Simulation summary

SrAu2Ag2 (space group I4/mmm), (100) surface, 8.3 Å film; HSE06 (remark: doubtful); density of states within about 0.2 eV of the Fermi level 0.346 states/eV per atom
Sc3CoAl3Sn2 (10-10) surface (space group P-62m), thickness t = 12.0 Å; LDA; density of states within about 0.2 eV of the Fermi level 0.577 states/eV per atom
Ca4YIn5 (space group P4/mmm); PBEsol; density of states within about 0.2 eV of the Fermi level 0.483 states/eV per atom; shear modulus (Hill average) 22.91 GPa; Young's modulus (Hill average) 58.32 GPa; elastic constant C11 53.43 GPa; elastic constant C12 41.43 GPa; elastic constant C13 33.90 GPa
Ru5Pt (11-20) surface (space group P-6m2), thickness t = 8.1 Å; OFR2; density of states within about 0.2 eV of the Fermi level 1.396 states/eV per atom
TaNbSi, (110) film, about 9 Å thick ({112} on the underlying tetragonal axes), with Zr for the outermost Ta; r2SCAN; density of states within about 0.2 eV of the Fermi level 0.747 states/eV per atom
PuTe (space group Fm-3m); mBEEF; density of states within about 0.2 eV of the Fermi level 2.660 states/eV per atom; mean Fermi velocity 0.594 10⁵ m/s; spin polarisation near the Fermi level 98.33 %; largest spin moment on one atom 5.713 μB
RhCu3Ga3 (space group P63/m), (0001) surface, 10.3 Å film; AM05 (remark: doubtful); density of states within about 0.2 eV of the Fermi level 0.369 states/eV per atom
Mg6PtAg2 (10-10) surface (space group P-3m1), thickness t = 8.1 Å; r2SCAN+SOC (remark: doubtful: the cells may differ in a second way, such as a distortion that only some of them made, so their differences needn't come from the stated change); density of states within about 0.2 eV of the Fermi level 0.418 states/eV per atom